1. single gas-phase pair of neutral Mo and La atoms, lowest-energy state found, classical scattering from the repulsive branch, Mo incident on La at rest, as a function of laboratory energy: scalar-relativistic r²SCAN (remark: not checked against measurements) nuclear stopping cross section (at 169 eV) 424 eV Å², nuclear stopping cross section (at 507 eV) 845 eV Å², nuclear stopping cross section (at 1691 eV) 1590 eV Å², nuclear stopping cross section (at 5072 eV) 2590 eV Å²
2. single gas-phase pair of neutral As and Sn atoms, lowest-energy state found, classical scattering from the repulsive branch, Sn incident on As at rest, as a function of laboratory energy: scalar-relativistic r²SCAN (remark: not checked against measurements) nuclear stopping cross section (at 258 eV) 568 eV Å², nuclear stopping cross section (at 775 eV) 1100 eV Å², nuclear stopping cross section (at 2584 eV) 2060 eV Å², nuclear stopping cross section (at 7753 eV) 3220 eV Å²
3. single gas-phase pair of neutral Be and Ir atoms, lowest-energy state found, classical scattering from the repulsive branch, Ir incident on Be at rest, as a function of laboratory energy: scalar-relativistic r²SCAN (remark: not checked against measurements) nuclear stopping cross section (at 2233 eV) 447 eV Å², nuclear stopping cross section (at 6699 eV) 769 eV Å², nuclear stopping cross section (at 22329 eV) 1210 eV Å², nuclear stopping cross section (at 66986 eV) 1620 eV Å²
4. single gas-phase pair of neutral Se and Os atoms, lowest-energy state found, classical scattering from the repulsive branch, Os incident on Se at rest, as a function of laboratory energy: scalar-relativistic r²SCAN (remark: not checked against measurements) nuclear stopping cross section (at 341 eV) 666 eV Å², nuclear stopping cross section (at 1023 eV) 1320 eV Å², nuclear stopping cross section (at 3409 eV) 2490 eV Å², nuclear stopping cross section (at 10227 eV) 4160 eV Å²
5. single gas-phase pair of neutral Li and Re atoms, lowest-energy state found, classical scattering from the repulsive branch, Re incident on Li at rest, as a function of laboratory energy: scalar-relativistic r²SCAN (remark: not checked against measurements) nuclear stopping cross section (at 2783 eV) 402 eV Å², nuclear stopping cross section (at 8349 eV) 659 eV Å², nuclear stopping cross section (at 27831 eV) 1000 eV Å², nuclear stopping cross section (at 83493 eV) 1270 eV Å²
6. single gas-phase pair of neutral As and W atoms, lowest-energy state found, classical scattering from the repulsive branch, W incident on As at rest, as a function of laboratory energy: scalar-relativistic r²SCAN (remark: not checked against measurements) nuclear stopping cross section (at 345 eV) 669 eV Å², nuclear stopping cross section (at 1036 eV) 1280 eV Å², nuclear stopping cross section (at 3454 eV) 2410 eV Å², nuclear stopping cross section (at 10361 eV) 4060 eV Å²
7. single gas-phase pair of neutral Na and Sn atoms, lowest-energy state found, classical scattering from the repulsive branch, Sn incident on Na at rest, as a function of laboratory energy: scalar-relativistic r²SCAN (remark: not checked against measurements) nuclear stopping cross section (at 616 eV) 606 eV Å², nuclear stopping cross section (at 1849 eV) 1100 eV Å², nuclear stopping cross section (at 6164 eV) 1780 eV Å², nuclear stopping cross section (at 18491 eV) 2520 eV Å²
8. single gas-phase pair of neutral P and Ru atoms, lowest-energy state found, classical scattering from the repulsive branch, Ru incident on P at rest, as a function of laboratory energy: scalar-relativistic r²SCAN (remark: not checked against measurements) nuclear stopping cross section (at 426 eV) 555 eV Å², nuclear stopping cross section (at 1279 eV) 1050 eV Å², nuclear stopping cross section (at 4263 eV) 1780 eV Å², nuclear stopping cross section (at 12789 eV) 2570 eV Å²
9. single gas-phase pair of neutral Pd and Hg atoms, lowest-energy state found, classical scattering from the repulsive branch, Pd incident on Hg at rest, as a function of laboratory energy: scalar-relativistic r²SCAN (remark: not checked against measurements) nuclear stopping cross section (at 153 eV) 390 eV Å², nuclear stopping cross section (at 459 eV) 764 eV Å², nuclear stopping cross section (at 1531 eV) 1470 eV Å², nuclear stopping cross section (at 4592 eV) 2480 eV Å²
10. single gas-phase pair of neutral Ar and Cd atoms, lowest-energy state found, classical scattering from the repulsive branch, Cd incident on Ar at rest, as a function of laboratory energy: scalar-relativistic r²SCAN (remark: not checked against measurements; the basis may hold a barely bound electron too tightly) nuclear stopping cross section (at 11442 eV) 2910 eV Å²
11. single gas-phase pair of neutral Cr and Tc atoms, lowest-energy state found, classical scattering from the repulsive branch, Tc incident on Cr at rest, as a function of laboratory energy: scalar-relativistic r²SCAN (remark: not checked against measurements) nuclear stopping cross section (at 288 eV) 459 eV Å², nuclear stopping cross section (at 865 eV) 908 eV Å², nuclear stopping cross section (at 2883 eV) 1760 eV Å², nuclear stopping cross section (at 8649 eV) 2740 eV Å²
12. single gas-phase pair of neutral Kr and Ag atoms, lowest-energy state found, classical scattering from the repulsive branch, Ag incident on Kr at rest, as a function of laboratory energy: scalar-relativistic r²SCAN (remark: not checked against measurements) nuclear stopping cross section (at 229 eV) 534 eV Å², nuclear stopping cross section (at 686 eV) 1030 eV Å², nuclear stopping cross section (at 2287 eV) 1930 eV Å², nuclear stopping cross section (at 6862 eV) 3020 eV Å²
13. single gas-phase pair of neutral Nb and Ta atoms, lowest-energy state found, classical scattering from the repulsive branch, Ta incident on Nb at rest, as a function of laboratory energy: scalar-relativistic r²SCAN (remark: not checked against measurements) nuclear stopping cross section (at 295 eV) 616 eV Å², nuclear stopping cross section (at 884 eV) 1250 eV Å², nuclear stopping cross section (at 2948 eV) 2470 eV Å², nuclear stopping cross section (at 8843 eV) 4150 eV Å²
14. single gas-phase pair of neutral Co and Pt atoms, lowest-energy state found, classical scattering from the repulsive branch, Pt incident on Co at rest, as a function of laboratory energy: scalar-relativistic r²SCAN (remark: not checked against measurements) nuclear stopping cross section (at 431 eV) 640 eV Å², nuclear stopping cross section (at 1293 eV) 1260 eV Å², nuclear stopping cross section (at 4310 eV) 2440 eV Å², nuclear stopping cross section (at 12931 eV) 4130 eV Å²
15. an isolated pair of neutral Ga and Pd atoms, lowest electronic state found, classical scattering by the repulsive part of the potential, Pd striking Ga at rest, by laboratory energy: scalar-relativistic r²SCAN (remark: not checked against measurements) nuclear stopping cross section (at 253 eV) 520 eV Å², nuclear stopping cross section (at 758 eV) 1000 eV Å², nuclear stopping cross section (at 2526 eV) 1800 eV Å², nuclear stopping cross section (at 7579 eV) 2920 eV Å²
16. single gas-phase pair of neutral Cl and Zr atoms, lowest-energy state found, classical scattering from the repulsive branch, Zr incident on Cl at rest, as a function of laboratory energy: scalar-relativistic r²SCAN (remark: not checked against measurements) nuclear stopping cross section (at 357 eV) 586 eV Å², nuclear stopping cross section (at 1072 eV) 1060 eV Å², nuclear stopping cross section (at 3573 eV) 1720 eV Å², nuclear stopping cross section (at 10720 eV) 2480 eV Å²